First-principles data

crystal & space group & functional & result \\
\hline
MgAg6Al2 & P42/mnm & r²SCAN & bare intraband plasma frequency ħω_p 7.02 eV; lowest principal unscreened plasma frequency 6.81 eV; lowest plasmon frequency 9.04 eV; localized surface plasmon resonance quality factor −ε$_1$/ε$_2$ at 633 nm 0.68; percentage of solar radiation absorbed by an opaque slab 23 %; VLT (10 nm film) 24 % \\
La$_2$Pt$_2$Bi & P4/mbm & r2SCAN+rVV10 & bare intraband plasma frequency ħω_p 4.04 eV; lowest principal unscreened plasma frequency 3.62 eV; lowest plasmon frequency 10.74 eV; localized surface plasmon resonance quality factor −ε$_1$/ε$_2$ at 633 nm 0.08; percentage of solar radiation absorbed by an opaque slab 44 %; VLT (10 nm film) 30 % \\
Pd12CuAl3 & P4/mmm & r²SCAN & bare intraband plasma frequency ħω_p 4.22 eV; lowest principal unscreened plasma frequency 3.94 eV; localized surface plasmon resonance quality factor −ε$_1$/ε$_2$ at 633 nm 0.37; percentage of solar radiation absorbed by an opaque slab 33 %; VLT (10 nm film) 22 %; width of the hyperbolic frequency range 0.00 eV \\
Hf$_3$AuIn$_2$ & P4/mmm & r²SCAN & bare intraband plasma frequency ħω_p 4.49 eV; lowest principal unscreened plasma frequency 3.98 eV; lowest plasmon frequency 13.85 eV; localized surface plasmon resonance quality factor −ε$_1$/ε$_2$ at 633 nm 0.03; percentage of solar radiation absorbed by an opaque slab 43 %; VLT (10 nm film) 32 % \\